{"compound": "LaHfTaN3", "space_group": "P21/m", "method": "DFT (r2SCAN)", "quadrupole coupling size (Hf) [MHz]": 786, "highest NQR line (Hf) [MHz]": 161, "field gradient Vzz (Ta) [×10²¹ V/m²]": -4.74, "field gradient's asymmetry (Ta)": 0.92, "quadrupole coupling size (Ta) [MHz]": 363, "highest NQR line (Ta) [MHz]": 70.7}
{"compound": "Sr2ZrWO6", "space_group": "P-1", "method": "r2SCAN+U", "quadrupole coupling size (Zr) [MHz]": 10.3, "highest NQR line (Zr) [MHz]": 3.09, "field gradient Vzz (W) [×10²¹ V/m²]": -17.3, "field gradient's asymmetry (W)": 0.08}
{"compound": "Ca₄Zn", "space_group": "P-42₁c, tetragonal", "method": "DFT (r2SCAN)", "quadrupole coupling size (Zn) [MHz]": 2.34, "highest NQR line (Zn) [MHz]": 0.701}
{"compound": "α-CaAlF5", "space_group": "C2/c", "method": "DFT (r2SCAN)", "quadrupole coupling size (Al) [MHz]": 8.41, "highest NQR line (Al) [MHz]": 2.26}
{"compound": "Cl₄F₂NpRb₂", "space_group": "C2/m, monoclinic", "method": "r2SCAN+U", "quadrupole coupling size (Cl) [MHz]": 9.53, "highest NQR line (Cl) [MHz]": 5.03, "field gradient Vzz (F) [×10²¹ V/m²]": 3.66, "field gradient's asymmetry (F)": 0.33}
{"compound": "zinc tetracyanoborate", "space_group": "P-3m1, trigonal", "method": "r2SCAN+rVV10", "quadrupole coupling size (B) [MHz]": 0.172, "highest NQR line (B) [MHz]": 0.086}
{"compound": "OsTaZr", "space_group": "Imma, orthorhombic", "method": "DFT (r2SCAN)", "quadrupole coupling size (Ta) [MHz]": 1154, "highest NQR line (Ta) [MHz]": 226}
{"compound": "In₂MnPt₉", "space_group": "P4/mmm, tetragonal", "method": "DFT (r2SCAN)", "quadrupole coupling size (In) [MHz]": 11.0, "highest NQR line (In) [MHz]": 1.83}